P6/mmm ZrB2(10-11) on Cmcm CaSO4(001)
functional: r2SCAN+rVV10 with HSE06 band edges
remark: this method failed a lab check: a barrier's change between two metals on one substrate
Schottky barrier Φn: 3.30 eV
Schottky barrier Φp: 4.91 eV

P6₃/mmc Mg(0001) on F4̄3m YPtSb(110)
functional: r2SCAN+rVV10
d_min (film–substrate): 2.66 Å
interface dipole potential step ΔV: 0.220 eV

Pm3̄n V₃Sb(100) on Immm K₂PtS₂(001)
functional: r2SCAN+rVV10
remark: this method failed a lab check: work of separation
work per unit area to separate the interface into two free surfaces: 0.889 J/m²

Fm3̄m Rh(111) on P6₃/mmc YSF(0001)
functional: r2SCAN+rVV10
remark: this method failed a lab check: work of separation
work per unit area to separate the interface into two free surfaces: 0.677 J/m²

InAs0.0625P0.9375/InAs0.3125P0.6875 on InP(001)
functional: HSE06 + spin-orbit coupling
conduction band lineup (InAs₀.₃₁₂₅P₀.₆₈₇₅ measured from InAs₀.₀₆₂₅P₀.₉₃₇₅): -0.119 eV
valence band lineup (InAs₀.₀₆₂₅P₀.₉₃₇₅ measured from InAs₀.₃₁₂₅P₀.₆₈₇₅): -0.170 eV
theoretical Eg(InAs₀.₀₆₂₅P₀.₉₃₇₅): 1.31 eV
theoretical Eg(InAs₀.₃₁₂₅P₀.₆₈₇₅): 1.02 eV

R-3m RbNdSe2(10-14) on Fd-3m Si(110)
functional: r2SCAN+rVV10
work per unit area to separate the interface into two free surfaces: 0.719 J/m²
d_min (film–substrate): 2.36 Å
interface dipole potential step ΔV: -1.55 eV

P-6m2 MoC(11-20) on R-3c Al2O3(01-12)
functional: r2SCAN+rVV10 with HSE06 band edges
remark: this method failed a lab check: a barrier's change between two metals on one substrate
Schottky barrier Φn: 3.94 eV
Schottky barrier Φp: 4.26 eV

Zn₆Hf₆N (311) surface [Fd3̄m]
functional: DFT (r2SCAN)
E_surf: 1.96 J/m²